Calculations on MgCd₂ZnO₄ (Imma, #74) with GGA-PBEsol yield an electron effective mass of 0.17 m0. With TASK, we obtain for InGa₂Al₃Se₃S₃ (P31m, #157) an electron effective mass of 0.61 m0. With GGA-PBEsol, we obtain for Ca4SeTe3 (R3m) an electron effective mass of 0.30 m0. With TASK, we obtain for MgHgTe₂ (Pmn2₁, #31) an electron effective mass of 0.17 m0. With DFT-LDA, we obtain for MgZnCuInS4 (I-4) an electron effective mass of 0.15 m0. Calculations on ScPdAs (F4̄3m, #216) with r²SCAN (remark: doubtful) yield an electron effective mass of 1.11 m0. With GGA-PBEsol, we obtain for Cu₂Ga₂Se₃S (C2, #5) an electron effective mass of 0.05 m0. With r2SCAN+D3(BJ), we obtain for Bi₃AlSe₆ (R3m, #160) an electron effective mass of 0.26 m0. Calculations on SrHfF6 (R-3m) with GGA-PBEsol yield an electron effective mass of 0.64 m0. With SG4, we obtain for KYPo₂ (P6₃/mmc, #194) an electron effective mass of 0.48 m0. Calculations on SrCa₃Cl₄Br₄ (Cm, #8) with r²SCAN yield an electron effective mass of 0.62 m0. Calculations on AlInSSe₂ (Cc, #9) with BEEF-vdW yield an electron effective mass of 0.25 m0.